DFT results

H3PO4-assisted hydrolysis of the Si–N bond in the silicon nitride cluster model Si(NHSiH3)2(NH2)-NH2 in aqueous solution, 1 M etchant, 3 more waters treated explicitly, associative channel by LC-ωPBE-D3(BJ)/SMD//B3LYP-D4 (remark: this method missed its lab check; ωB97M-V's Si-N barriers are far below those from measured etch rates) => Δ‡G at 25 °C (greatest increase from the reactants or any preceding local minimum, counting those off the path) 75.6 kJ/mol, log10 of the per-bond transition state theory rate in s⁻¹ at 25 °C in 1 M etchant -0.5
free-standing ZrO2 slab (parent phase: polar orthorhombic Pca21, orientation: (001), cation layers: 3), P along c, adsorption of 1 OH⁻ on the P+ surface and 1 H⁺ on the P− surface per 27 Å² by one-shot HSE06 on r2SCAN+rVV10 orbitals and geometries (remark: not checked against measurements) => E_surf (mean of both faces, relative to the crystal and free H2O at 0 K) 1.16 J/m², E_rel w.r.t. monoclinic P21/c bulk and H2O(g) at 0 K 706.2 meV per cation, energy of the parent bulk crystal relative to the bulk monoclinic (P21/c) phase 62.4 meV per cation
Pca2_1 HfO2:(Al,Gd) with 3.12% Al and 3.12% Gd on the cation sublattice and 1.56% charge-compensating V_O on the O sublattice, σ = 0, Hf30AlGdO63 SQS (one configuration), homogeneous P reversal through P4_2/nmc by HSE06 on r2SCAN+rVV10 geometries (remark: not checked against measurements; the tetragonal structure is distorted) => activation barrier for ferroelectric switching 50.1 meV per formula unit
hydroxylated α-Al2O3(0001) surface (15.3 bridging OH nm⁻²), reaction O-H* + O-SiH2Cl* → (O)2SiH2* + HCl (later ligand exchange; following O-H* + SiH2Cl2 → O-SiH2Cl* + HCl; the grafted Si is bonded to one O of the surface), 1.37 nm² supercell by HSE06-D3(BJ)//r2SCAN+rVV10 (remark: not checked against measurements) => net reaction energy to the desorbed, separated products 0.80 eV, ΔE_rxn (adsorbed products, before desorption) 0.43 eV, energy of desorption of the gaseous product 0.37 eV
an O vacancy near the interface of SiO2 on GaN(1-100), 5.4 Å into the amorphous SiO2 from interface 2, at a site bonded to 2 Si by hybrid DFT (HSE06) (remark: one site in one model; a metastable level; this method missed its lab check; includes rebonding) => mass-weighted displacement ΔQ between charge states +2 and +1 14.4 amu^½ Å
Pt at the coincidence boundary between Cu (111) and Ru (0001), one impurity atom per 0.72 nm², near-coincidence match of 13:12 surface cells, in-plane rotation 16.1°, misfit accommodated by straining the ruthenium -2.7% and -2.7% by DFT (r2SCAN) (remark: not checked against measurements; an idealized interface, with no sites tried inside the Ru; the conductor would break within itself first) => ΔE_seg at the Ru fracture surface, referenced to the substitutional solute in bulk Cu (< 0 favors segregation) 1.13 eV
gaseous Zn(acac)2(PH3), acac: acetylacetonato by PBE0-D3(BJ) => shortest center-to-ligand Zn-O distance 1.933 Å, largest Zn-O separation between central Zn and a ligand O 1.942 Å, interatomic distance between the central zinc atom and the phosphorus atom of the ligand 3.987 Å, intrinsic atomic orbital charge on the central Zn 1.53 e, net Bader charge on the Zn center 1.39 e
amorphous-phase HfO2, θ(F) = 6.7 nm⁻², reaction Hf(py)* + pyridine(g) → Hf(py)2* (py = pyridine) at a top Hf atom (originally bonded to 5 F and 1 O), 1.19 nm² supercell by ωB97M-V//r2SCAN+rVV10 (remark: not checked against measurements; a state may be metastable; one patch of a glass that a learned potential made; the surface is metastable, as it has a lower form) => ΔE of ligand uptake -1.09 eV
As substituting for Si at the Σ9 (221)[1-10] symmetric tilt grain boundary in fluorite CoSi2, replacing the most tightly squeezed silicon atom, one solute atom for every 1.27 nm² by DFT (r2SCAN) (remark: not checked against measurements) => solute binding energy relative to a substitutional site in bulk CoSi2, negative if bound 0.06 eV
β-Si3N4, Sn incorporated on the Si sublattice (SnSi), total magnetization (μB): 0 for q = 0, 1 for q = -1 by HSE06 + one-dimensional multiphonon theory (remark: one charge is never the lowest (negative U); near or past the s-wave limit, so it only shows fast capture; such values missed their lab check badly, and real capture can be far faster) => electron capture cross-section σ_n at 300 K via direct multiphonon emission, defect charge q = 0 before capture 2.2e-15 cm², electron capture cross-section σ_n at 150 K via direct multiphonon emission, defect charge q = 0 before capture 5.5e-16 cm², electron capture cross-section σ_n at 450 K via direct multiphonon emission, defect charge q = 0 before capture 3.8e-15 cm², C_n (300 K, direct multiphonon capture, defect charge q = 0 before capture) 3e-08 cm³/s, thermal activation energy of σ_n near 300 K, electron capture at q = 0 0.04 eV
surface reaction C2H2_ads → CHC_ads + H_ads on single-crystal Mo(321) by harmonic transition-state theory on optB88-vdW//rev-vdW-DF2 (remark: the same calculation in rev-vdW-DF2 missed its lab check on barriers) => log₁₀ of the forward rate constant k_f (s⁻¹) at 200 °C 6.4, log₁₀ of the forward rate constant k_f (s⁻¹) at 300 °C 7.7, log₁₀ of the forward rate constant k_f (s⁻¹) at 400 °C 8.6, log10 of the reverse reaction rate per site in s⁻¹ at unit coverages and 300 °C 4.0, common logarithm of the reaction probability per molecule striking the surface from the gas at 300 °C 0.0
Y2Si2O7 (amorphous), reaction Y-O + H2O → Y-OH + H-O of one molecule with one Y-O bond, single 2.39 Å bond chosen for low E_TS, 8 O around the attacked Y, 1 Si and 2 Y around the leaving O, whose other bonds make 92° and 112° with this one by PBE0-D3(BJ) on r2SCAN+rVV10 geometries (remark: a learned potential made the glass; the molecule falls apart with no barrier) => calculated zone-centre energy gap of the cell at the product geometry 6.67 eV
amorphous phase of In-Ga-Zn-O with 2:2:1 cation stoichiometry, In atom (bonded to 6 O; 4.00 Å from the defect) at interstitial H (charge -1; as a hydroxyl; nearest metals Zn at 2.4 Å, In at 2.7 Å, In at 2.8 Å, Ga at 2.9 Å and In at 3.1 Å) by DFT (r2SCAN) (remark: not checked against measurements; a learned potential made the glass; metals trap two of the electrons, and in HSE06 such forms are almost never as stable as charge +1; without the cell's charged background, about 0.2 eV higher per unit of positive charge; with the core hole its sign may differ) => In 1s binding energy shift in the initial-state approximation, relative to the In mean in the pristine film 0.15 eV, In 1s binding energy shift in the initial-state approximation, relative to the same atom without the defect -0.19 eV
bare Ru(0001) versus amorphous SiO2 with 4.1 Si-CH3 per nm², initial uptake of tricarbonyl(trimethylenemethane)ruthenium after the inhibitor (dimethylamino)trimethylsilane (100 Pa; a full layer wherever it stays), precursor at 10 Pa by transition-state theory on r2SCAN+rVV10 (no better than guessing on published processes) (remark: this method missed its lab check on sticking probabilities; first steps on ideal surfaces, not a film's selectivity; one patch of a glass that a learned potential made; the slab may have a lower form; this approach missed its lab check on selectivity; uptake on Ru(0001) is rough; uptake on methylated SiO2 may be too low) => log10 of the uptake rate on Ru(0001) over that on methylated SiO2 (150 °C) 4.8, log10 of the uptake rate on Ru(0001) over that on methylated SiO2 (250 °C) 3.2, log10 of the uptake rate on Ru(0001) over that on methylated SiO2 (350 °C) 2.1
ZnO, Sn hopping between interstitial positions, path: the lowest for long-range travel within one plane, charge +2 by DFT (r2SCAN) (remark: a rival form or path lies close; not checked against measurements) => E_m(ΔV/V_0 = -1.5%, hydrostatic strain) 0.900 eV, E_m(ΔV/V_0 = +1.5%, hydrostatic strain) 0.985 eV, E_m at -2% biaxial (001) in-plane strain 0.832 eV, E_m at +2% biaxial (001) in-plane strain 1.048 eV, activation energy for migration in the most favorable orientation, uniaxially stressed along [100] to -1% strain 0.926 eV, activation energy for migration in the most favorable orientation, uniaxially stressed along [100] to +1% strain 0.968 eV
the gas-phase reaction In(CH2tBu)Cl2 → InCl2 + CH2tBu by r2SCAN-D4//PBE0-D3(BJ) (remark: not checked against measurements) => ΔH_diss(298 K) of the bond 231.4 kJ/mol